DFT results

Crystal	Symmetry	System	Functional	Volume [Å³/atom]
BaSbAs	Amm2, No. 38	at 3 GPa	HSE	30.5